DD-RSH-CAM predicts that vanadium (V, which isn't a vacancy) on Cd's site in wurtzite CdS in P63mc has a shortest V–S separation, defect charge +1 of 2.35 Å, a distance of the V atom from the lattice site, charge +1 of 0.01 Å, a shortest V–S separation, defect charge 0 of 2.47 Å and a distance of the V atom from the lattice site, charge 0 of 0.12 Å.